Within r2SCAN meta-GGA, WIrB4 [P-6m2, hexagonal] is found to have an imaginary part of the interband dielectric function at 0.5 eV of 36, an imaginary part of the interband dielectric function at 0.75 eV of 34, an imaginary part of the interband dielectric function at 1 eV of 25, an imaginary part of the interband dielectric function at 1.25 eV of 15, an imaginary part of the interband dielectric function at 1.5 eV of 12 and an imaginary part of the interband dielectric function at 2 eV of 9.4.